First-principles data

Ga₂O₃ (amorphous), Ga atom (with a share of the trapped electrons; neighbours O at 1.95, 1.97 and 1.98 Å; nearest metal Ga at 2.46 Å; 2.45 Å from the defect) at an O vacancy holding one H (charge -1; as H on metal; the missing O was bonded to 3 Ga; nearest metals Ga at 1.7 Å, Ga at 1.8 Å, Ga at 2.5 Å, Ga at 3.0 Å and Ga at 3.7 Å); HSE06 on r²SCAN geometries (remark: such values missed their lab check; a learned potential made the glass; metals trap two of the electrons, and in HSE06 such forms are almost never as stable as charge +1); ⁷¹Ga quadrupole coupling constant (C_Q) 25.7 MHz; ηQ 0.38
InGaZnO₄ quenched into the amorphous state at 3 K ps⁻¹, Ga atom (bonded to 4 O; 2.57 Å from the defect) at interstitial H (charge +1; as a hydroxyl; nearest metals Zn at 2.4 Å, Zn at 2.4 Å, In at 2.5 Å, Ga at 2.6 Å and Ga at 2.9 Å); HSE06 on r²SCAN geometries (remark: such values missed their lab check; a learned potential made the glass; includes a lasting rearrangement of the glass); ⁷¹Ga quadrupole coupling constant (C_Q) -14.5 MHz
amorphous indium gallium oxide with an atomic In:Ga ratio of 1:1, Ga atom (bonded to 6 O at 1.91 to 2.12 Å), defect-free, melt-quenched sample 2; HSE06 on r²SCAN geometries (remark: such values missed their lab check; a learned potential made the glass); ⁷¹Ga quadrupole coupling constant (C_Q) 7.8 MHz
In-Ga-Zn oxide (amorphous, 1:2:1 metal atomic ratio), Ga atom (bonded to 4 O; 3.24 Å from the defect) at an O vacancy (charge 0; the missing O was bonded to 1 In, 2 Ga and 1 Zn; nearest metals Ga at 1.6 Å, In at 1.6 Å, Zn at 1.9 Å, Ga at 3.2 Å and Ga at 3.2 Å); r²SCAN (remark: such values missed their lab check; a learned potential made the glass; includes a lasting rearrangement of the glass); ⁷¹Ga quadrupole coupling constant (C_Q) 15.3 MHz; ηQ 0.66
In-Ga-Zn oxide (amorphous, 1:3:6 metal atomic ratio), Ga atom (bonded to 4 O; 3.05 Å from the defect) at an O vacancy holding two H (charge 0; as two H on metals; the missing O was bonded to 1 In, 1 Ga and 1 Zn; nearest metals Ga at 2.2 Å, Zn at 2.2 Å, In at 2.3 Å, Zn at 3.3 Å and Zn at 3.5 Å); HSE06 on r²SCAN geometries (remark: such values missed their lab check; a learned potential made the glass); ⁷¹Ga quadrupole coupling constant (C_Q) 11.2 MHz
amorphous indium gallium oxide with an atomic In:Ga ratio of 3:1, Ga atom (bonded to 5 O; 3.02 Å from the defect) at interstitial H (charge -1; as H on metal; nearest metals In at 1.8 Å, In at 1.9 Å, Ga at 2.8 Å, Ga at 3.0 Å and Ga at 3.7 Å); HSE06 on r²SCAN geometries (remark: such values missed their lab check; a learned potential made the glass; usually not the lowest form at this charge); ⁷¹Ga quadrupole coupling constant (C_Q) 11.3 MHz
In-Ga-Zn oxide (amorphous, 1:3:2 metal atomic ratio), Ga atom (bonded to 4 O; 3.37 Å from the defect) at an O vacancy holding one H (charge -1; as H on metal; the missing O was bonded to 1 In, 1 Ga and 2 Zn; nearest metals Ga at 1.5 Å, Zn at 1.9 Å, Zn at 2.6 Å, In at 2.7 Å and Ga at 3.6 Å); LAK on r²SCAN geometries (remark: such values missed their lab check; a learned potential made the glass; it may ionize in a larger cell; metals trap two of the electrons, and in HSE06 such forms are almost never as stable as charge +1); ⁷¹Ga quadrupole coupling constant (C_Q) 19.3 MHz
amorphous In-Ga-Zn oxide (In:Ga:Zn = 2:2:1), Ga atom (neighbours O at 1.84, 1.92, 1.95, 2.02 and 2.17 Å; nearest metal Zn at 3.08 Å; 2.49 Å from the defect) at interstitial H (charge +1; as a hydroxyl; nearest metals Ga at 2.5 Å, Zn at 2.6 Å, In at 2.8 Å, In at 2.8 Å and In at 3.0 Å); HSE06 on r²SCAN geometries (remark: such values missed their lab check; a learned potential made the glass; the sign means little, as η is near 1); ⁷¹Ga quadrupole coupling constant (C_Q) -17.1 MHz; ηQ 0.97